Simulation summary

[r²SCAN] monoclinic ordered In0.75Ga0.25Te0.25S0.75 (Pm, #6), Sn atom occupying an In lattice site (next to 1 In and 3 S), 16.7% Sn-doped (remark: doubtful): lattice parameter a = 4.495 angstrom, mean dopant-site bond length (CN = 4) = 2.645 angstrom
[PET-OMat-S (machine-learned potential)] hexagonal Nb3NiS6 (P6_322, #182), Ga atom occupying a Ni lattice site, on 1 of 4 sublattice sites: energy of substitution = -0.22 eV
[GFN1-xTB (tight binding)] SnGe10Si (P3m1): calculated gap between the highest occupied and lowest unoccupied levels = 0.000 eV
[HSE] tetragonal ZnGa2Se2S2 (P-42m, #111): calculated E_gap = 2.53 eV